Simulation summary

1. CsKZnH4 (Cmcm): r²SCAN number of 5p electrons per cesium atom in filled states 6.0, mean energy of the filled cesium 5p states measured from the valence band edge -7.60 eV, number of 3p electrons per potassium atom in filled states 6.0, mean energy of the filled potassium 3p states measured from the valence band edge -13.27 eV, number of 3d electrons per zinc atom in filled states 10, mean energy of the filled zinc 3d states measured from the valence band edge -4.92 eV
2. tetragonal Fe-Co-Ir compound FeCoIr (I4mm): r²SCAN number of 3d electrons per iron atom in filled states 6.6, DOS-weighted average of E − E<sub>F</sub> over occupied Fe 3d states -3.43 eV, number of 3d electrons per cobalt atom in filled states 7.7, DOS-weighted average of E − E<sub>F</sub> over occupied Co 3d states -3.00 eV, number of 5d electrons per iridium atom in filled states 8.1, DOS-weighted average of E − E<sub>F</sub> over occupied Ir 5d states -3.31 eV